{"compound": "NiSnSb(0001) surface", "space_group": "R-3m", "system": "21.1 Å film", "method": "HSE", "WF [eV]": 4.7}
{"compound": "stannite-type Cu2CdGeTe4", "system": "Rh on the Cd site, 1 in 4", "method": "HSE", "remark": "doubtful: it includes the strain energy of another functional's geometry", "energy of substitution [eV]": 1.5}
{"compound": "fluorite-type platinum dialuminide(3 1 1) surface", "system": "14.2 Å film", "method": "r²SCAN", "average DOS within approximately ±0.2 eV of the Fermi level [states/eV per atom]": 0.413}
{"compound": "TaNbMo2Co10Al2", "space_group": "Imm2", "method": "r2SCAN+rVV10", "heat of formation [eV atom⁻¹]": 0.0}
{"compound": "Ba2V2Ni2AsP3", "space_group": "C2", "method": "r²SCAN", "heat of formation [eV atom⁻¹]": -1.0}
{"compound": "cubic Laves phase ScNi2", "method": "r²SCAN", "lattice constant a [Å]": 6.854, "expt.": "a = 6.926 Å (C15 Cu2Mg type)"}
{"compound": "Be2SnSiAs4", "space_group": "I-4", "method": "PBEsol0", "volume per atom [Å^3/atom]": 20}
{"compound": "HgBiAs(11-20) surface", "space_group": "R3m", "system": "10.0 Å film", "method": "SG4", "electron affinity (EA) [eV]": 3.6}
{"compound": "YAu2", "space_group": "I4/mmm", "system": "Cd substituting for Au, 1 in 18", "method": "HSE", "average DOS within approximately ±0.4 eV of the Fermi level [states/eV per atom]": 0.297}
{"compound": "CaNi4Ga6", "space_group": "P-6m2", "method": "HSE", "average DOS within approximately ±0.4 eV of the Fermi level [states/eV per atom]": 0.298}
{"compound": "CaTlInPbBr6", "space_group": "R3", "method": "LDA", "theoretical E_gap [eV]": 2.9}
{"compound": "Sc3Pt2(10-10) surface", "space_group": "P-3m1", "system": "11.8 Å film", "method": "r²SCAN", "WF [eV]": 3.8}
{"compound": "ZrMoO4", "space_group": "I41/amd", "method": "MACE-MPA-0 (machine-learned potential)", "frequency of the lowest Γ-point optical mode (negative values denote imaginary frequencies) [1/cm]": -87.56}
{"compound": "Cu4As(1 1 0) surface", "space_group": "I4/m", "system": "12.3 Å film", "method": "GGA-PBEsol", "surface energy per unit area [J/m2]": 1.6}
{"compound": "Sr2Rh4Sn3Sb", "space_group": "P-4m2", "system": "neutral Sn vacancy (4-fold site), 30-atom cell, from the pure elements", "method": "r2SCAN+SOC", "remark": "doubtful: it includes the strain energy of another functional's geometry", "energy of formation [eV]": 1.8}
{"compound": "In6GaAsP2Sb4", "space_group": "Cm", "method": "PET-MAD-S 1.6+D3(BJ) (machine-learned potential)", "volume per atom [Å^3/atom]": 30}